Calculated properties

r²SCAN gives the (211) face of SrO (Fm-3m) (15.8 Å slab, with a stepped cut in a cell of 7.30 × 8.94 Å, for the O atom 1.10 Å below the outermost atom) (remark: may depend on the slab's thickness) a Bader charge of -1.50 e and a shortest O-Sr interatomic distance of 2.256 Å.

LDA + Kubo-Greenwood on PBEsol geometries predicts that randomly distributed Hf_Al substitutional defects in Al (Fm-3m) (2.9 per 100 lattice sites, atoms at rest, averaged over directions) has a residual electrical resistivity of 13.1 μΩ cm and a residual resistivity per unit defect concentration of 4.5 μΩ cm per % of sites.

LAK on r2SCAN geometries predicts that the 48 Ga atoms in amorphous multicomponent oxide with In, Ga and Zn cations in a mole ratio of 1:4:1 (defect-free, quenched sample 5) (remark: such values missed their lab check; a learned potential made the glass) has a mean abs(C_Q) of Ga-71 over all sites of 15.8 MHz, a ⁷¹Ga QCC C_Q (mean magnitude over the 30 atoms with oxygen coordination number 4) of 16.2 MHz and a ⁷¹Ga QCC C_Q (mean magnitude over the 17 atoms with oxygen coordination number 5) of 15.5 MHz.

r2SCAN+rVV10 with HSE06 band edges gives the point defect Ta_i in MgZnSe2 (P-4m2) (an ordered alloy) (remark: a lower state may be missing; spin-orbit coupling matters here, and is left out; less sure for a partly filled d or f shell; the host's gap may be too narrow) a trap level E_t − E_v (+2/+1) of 2.03 eV, a trap depth E_c − E_t (+2/+1) of 0.91 eV, a trap level E_t − E_v (+1/0) of 2.56 eV and a donor ionization energy (+1/0) of 0.38 eV.

HSE06-D3(BJ)//r2SCAN+rVV10 gives the reaction AlCl3(g) → AlCl2* + Cl* (dissociative adsorption; AlCl2 goes to the Ge rest atom and Cl to the Ge adatom) at an adatom and the nearest rest atom (bare Ge and bare Ge) on bare Ge(111)-(2×2) surface with adatoms (1.66 nm² cell) (remark: not checked against measurements) an E_ads of the unreacted molecule (negative = bound) of -1.86 eV and a reaction energy relative to the separated reactants of -1.06 eV.

HSE06 on r2SCAN+rVV10 geometries predicts that non-polar orthorhombic HfO2 (space group Pbcn) co-doped with 3.12 cat.% Al and 3.12 cat.% P (stress-free, one quasi-random Hf30AlPO64 cell) (remark: not checked against measurements; a more distorted form of the stress-free polar phase is lower) has a relative energy with respect to the ferroelectric Pca2_1 phase of -9.8 meV per formula unit.

r²SCAN predicts that Ir migration by the interstitial mechanism in V2AlC (P63/mmc) (remark: not checked against measurements) has a barrier to migration parallel to the (001) plane of 0.17 eV, an upper bound on the migration barrier for three-dimensional diffusion of 6.13 eV and a solution energy at the highest saddle point, relative to bulk Ir of 2.49 eV.

r2SCAN+rVV10 predicts that wurtzite-type GaN with chromium substituted on 16.7% of the cation sites (stress-free, one quasi-random Ga40Cr8N48 cell, uniform polarization reversal through the layered hexagonal structure) has a transition-state cell volume normalized per cation site of 21.92 Å^3, a c/a ratio at the saddle point of 1.352 and a calculated band-gap energy (at the transition state) of 0.51 eV.

rev-vdW-DF2 gives an ordered monolayer of the carboxylic acid C3H6O2 (R-COOH → RCOO* + H*, R = ethyl, H* on a surface anion) on unpassivated (110) face of rutile-structured TiO2 (5.23 molecules per nm², 2 per cell) (remark: not checked against measurements; sensitive to the slab's thickness; not every molecule is bonded to the surface; protons moved, so the layer isn't quite the equation's product) a monolayer formation energy per molecule from the uncoated substrate and the vapor (negative values favorable) of -1.46 eV and an area-normalized reaction energy with respect to the uncoated substrate and the vapor (negative values favorable) of -7.6 eV/nm².

PBE0-D3(BJ) on r2SCAN+rVV10 geometries predicts that the reaction Al-N + NH3 → Al-NH2 + H-N of one molecule with one Al-N bond in a-Al3O3N (at one 2.04 Å bond picked as typical, with the attacked Al bonded to 4 O and 1 N, and the leaving N to 4 Al at angles of 108°, 117° and 124° to the bond) (remark: a learned potential made the glass; the molecule splits at another bond first) has a calculated E_g(Γ) of the product cell of 5.49 eV.

PBEsol on HSE06 geometries predicts that Ge on Al's site next to Mg on Al's site in wurtzite AlN (P63mc) (charge -1, spin 1/2, about C1 symmetry, nucleus: Al with 4 N at 1.84 to 1.90 Å, 3.22 Å from the atom with the most spin) (remark: this charge is never the stable one) has a ²⁷Al nuclear quadrupole coupling constant (NQCC) of -4.41 MHz and a spin-up minus spin-down electron count in the atom's Voronoi cell of 0.015 electrons.

LAK on r2SCAN geometries gives an O atom (bonded to 2 Ga and 2 Zn at 1.91 to 2.16 Å) in amorphous In-Ga-Zn oxide (In:Ga:Zn = 2:1:2) (defect-free, quenched sample 7) (remark: such values missed their lab check; a learned potential made the glass) a ¹⁷O NMR quadrupolar coupling parameter C_Q of 1.68 MHz.

ωB97M-V/SMD//B3LYP-D4 predicts that Si-O bond breaking by OH⁻(aq) in SiO2 modeled as a Si(OH)F2-OSiH3 cluster (4 further explicit waters, etchant at 1 mol/L, associative path) (remark: this method missed its lab check) has a ΔG‡ at 25 °C (maximum rise in G from the reactants or any prior minimum) of 64.5 kJ mol⁻¹ and a log10 of the reaction rate per bond in 1/s from the Eyring equation at 25 °C with 1 M etchant of 1.5.

HISS predicts that a V_O + NH complex near the a-SiO2/a-InGaZnO4 interface (2.2 Å into the amorphous InGaZnO4 from interface 1) (remark: one site in one model; a metastable level in HSE06; the same calculation in HSE06 missed its lab check) has a +1/0 trap level above the valence band edge of amorphous InGaZnO4 of 1.21 eV.

HISS predicts that O_i near the SiO2/4H-SiC interface on the polar c-plane faces (2.0 Å into the amorphous SiO2 from interface 2, the C face, (000-1), of 4H-SiC against SiO2, bonded to 1 O + 1 Si at charge 0, bonded to 2 Si at charge -2, Fermi level at the VBM of 4H-SiC, against O2 molecules) (remark: one site in one model; not checked against measurements) has a defect formation energy in charge state 0 of 1.39 eV.

harmonic transition-state theory on RPBE//rev-vdW-DF2 predicts that the reaction MoH2Cp2* → MoH2(cyclo[CCHCHCHCH])(Cp)* + H* on Si-terminated tetragonal MoSi2(112) precovered with 4.8 CH3 per nm² (1.65 nm² cell) (remark: may be too fast, as any rise to the separated fragments isn't counted; the reactant is unbound in this method, so this means little) has a log10 of the forward rate constant in s⁻¹ at 200 °C of -22.6, a log10 of the forward rate constant in s⁻¹ at 300 °C of -16.7 and a log10 of the forward rate constant in s⁻¹ at 400 °C of -12.5.

r2SCAN+rVV10 on rev-vdW-DF2 geometries gives an ordered monolayer of the sulfonic acid C12H26O3S (R-SO3H → RSO3* + H*, R = dodecyl, H* on a surface anion) on unpassivated (110) face of rutile-structured SnO2 (remark: not checked against measurements; sensitive to the slab's thickness; a small difference, which magnifies errors; at one density or more, not every molecule is bonded to the surface) an incremental reaction energy per added molecule (3.11 → 4.66 nm⁻², negative if exothermic) of -2.1 eV.

LDA on r2SCAN+rVV10 geometries gives a shorted capacitor of wurtzite Al0.67Sc0.33N (0001) between Mo(110) electrodes (8 cation planes thick, ordered alloy with zigzag chains of the rarer cation, bcc Mo strained to fit the film, abrupt single-domain model, with Ru in place of the metal of the electrode's first plane at its top interface) (remark: not checked against measurements; an electrode reconstructed; such voltages were far off in lab checks, mostly with the wrong sign) a built-in bias from the top-minus-bottom electron barrier difference at zero electric displacement of 0.23 V.

r2SCAN+rVV10//rev-vdW-DF2 predicts that (CH3)3CNH2* dissociation to CH3C(CH2)(CH3)NH2* + H* on CH2CHCHCH2/Mo(110) with 1.8 CH2CHCHCH2 species/nm² (1.12 nm² cell) (remark: the same calculation in rev-vdW-DF2 missed its lab check on clean surfaces' barriers; the layer has a lower arrangement that the search missed) has an activation energy from the adsorbed reactant of 0.61 eV and a ΔE_a,app (covered − clean), with gas-phase reference states of 0.17 eV.

HSE predicts that interstitial O near the interface of SiO2 on Si(110) (0.9 Å into the amorphous SiO2 from interface 2, bonded to 2 Si at charge 0, Fermi level at the VBM of Si, against O2 molecules) (remark: one site in one model; the defect moves or rebonds away from this site; not checked against measurements) has a defect formation energy in charge state 0 of -3.63 eV.

DD-PBE0 on HSE06 geometries gives vanadium (V, which isn't a vacancy) on Ga's site in InGaZnO4 (P2/m) (Ga and Zn ordered in rows, charge 0, spin 1, about Cs symmetry, nucleus: V with 5 O at 1.89 to 2.14 Å, part of the defect and with the most spin) a spin-up minus spin-down electron count in the atom's Voronoi cell of 1.853 electrons.

r2SCAN with semicore states gives an O atom (bonded to 3 Ga at 1.84 to 1.91 Å) in amorphous indium gallium oxide with an atomic In:Ga ratio of 1:5 (defect-free, quenched sample 4) (remark: such values missed their lab check; a learned potential made the glass) a ¹⁷O NMR quadrupolar coupling parameter C_Q of 5.94 MHz.

r²SCAN predicts that a nearest-neighbor Be_In–O_P pair in InP (charge +2, Cs symmetry, local vibrational mode: the 6th highest of 8 found about its light atoms) has an isotopic shift in harmonic frequency when the defect's ¹⁶O is replaced by ¹⁸O of -1.7 cm^-1.

HSE predicts that O interstitial in the interfacial region of Al2O3 on As-terminated (001) In0.5Ga0.5As (0.4 Å into the In0.5Ga0.5As from interface 1, the upper As-terminated (001) face of In0.5Ga0.5As against Al2O3, bonded to 3 Al at charge 0, bonded to 3 Al at charge -2) (remark: one site in one model; the defect moves or rebonds away from this site; its depth differs with its charge; this method missed its lab check) has a Fermi-contact term A_iso for As-75, atom of highest spin density, q = -1 of 6.5 MHz.

ωB97X-D3(BJ) gives the gas-phase protolysis WHCp2Cl + HCl → WCp2Cl2 + H2 an activation entropy at 298 K and 1 bar relative to the separated reactants on the singlet surface of -134.3 J/(mol K) and a ZPE correction to the singlet barrier height measured from the isolated reactants of 0.7 kJ mol⁻¹.

ωB97M-V/SMD//B3LYP-D4 predicts that solution-phase oxidation of the Si-Si linkage of SiH(OSiH3)(SiH3)-SiH3 (a molecular cluster representing silicon's native oxide) by H2O2 together with HCl in water (3 further explicit waters, etchant at 1 mol/L, its parts already together, one-step oxidation) (remark: this method missed its lab check) has a gas-phase electronic contribution to the activation free energy at 25 °C of 120.6 kJ mol⁻¹, a ΔΔG‡_solv (continuum model, 25 °C) of -58.0 kJ mol⁻¹, a ZPE correction to the activation free energy at 25 °C of -4.2 kJ mol⁻¹, a thermal enthalpy component of the free energy barrier at 25 °C of -0.4 kJ mol⁻¹ and a contribution of the entropy of activation to ΔG‡ at 25 °C (−TΔS‡) of 55.2 kJ mol⁻¹.

r²SCAN predicts that Pd migration by the vacancy mechanism in W2C (P-31m) (on W's site, paired with a vacancy of W) (remark: not checked against measurements) has an impurity–vacancy binding energy (positive if attractive) of 0.27 eV.

r2SCAN+rVV10 gives WCl5 adsorbed on Si(100)-(2×1) with one NH2 and one H per dimer, all NH2 on the same side of the row (coverage 0.85 per nm², intact) (remark: the gap nearly closes, so it's sensitive to the cell and method) a Bader charge on the adsorbate (net, positive for electron loss) of -0.23 e, a vacuum energy level shift on adsorption of 0.91 eV and an absolute Hirshfeld spin moment of the adsorbate of 0.99 Bohr magnetons.

BEEF-vdW on rev-vdW-DF2 geometries gives an ordered monolayer of the carboxylic acid C7H6O2 (R-COOH → RCOO* + ½ H2, R = phenyl) on adsorbate-free Ta(110) surface (5.21 molecules per nm², 2 per cell) (remark: not checked against measurements; a carboxylate has bent over, and binds through its carbon too) a monolayer formation energy per molecule from the uncoated substrate and the vapor (negative values favorable) of -2.34 eV.

LAK on r2SCAN geometries predicts that SiGe (F-43m) with S on 1.56% of the Si sites (3.7×10²⁰ cm⁻³) (ordered alloy, periodic array of neutral dopants, at the undoped r2SCAN lattice, site symmetry -43m, no spin-orbit coupling) (remark: not checked against measurements; another form is close in energy, and other methods may prefer it; its carriers are neither clearly free nor bound) has a CB velocity ratio (doped/undoped, corrected for zone folding, at the E_F expected for 1 e⁻ per dopant) of 0.95, an unfolded conduction-band spectral weight at the Fermi level expected for one electron per dopant of 75 %, a fraction of conduction-band weight on sulfur at the level one electron per dopant would fill to of 4.0 % and a fraction of the conduction band on the replaced host atom prior to doping, at the filling level for one electron per dopant of 0.7 %.

LAK ΔSCF on r2SCAN geometries predicts that an O atom (of a hydroxyl; neighbours Zn at 2.03 Å (which has 4 O), In at 2.24 Å (6 O), In at 2.26 Å (5 O); H at 1.011 Å; 1.01 Å from the defect) at interstitial H (charge +1; as a hydroxyl; nearest metals Zn at 2.3 Å, Zn at 2.4 Å, In at 2.5 Å, In at 2.7 Å and Zn at 2.9 Å) in amorphous indium zinc oxide with an atomic In:Zn ratio of 1:5 (remark: a learned potential made the glass; without the cell's charged background, about 0.2 eV higher per unit of positive charge) has an E_B(O 1s) − ⟨E_B(O 1s, defect-free film)⟩ of 1.29 eV.

r2SCAN-D4/SMD//B3LYP-D4 gives the aqueous-phase hydrolysis of the Si-O linkage by water in the SiF3-OSi(OH)3 cluster representing SiO2 (6 further explicit waters, in pure water, an alternative to the lowest path found, associative path) (remark: this method missed its lab check; rough, as a constrained structure stands in for a saddle) a ΔG‡ at 25 °C (maximum rise in G from the reactants or any prior minimum) of 36.2 kJ mol⁻¹.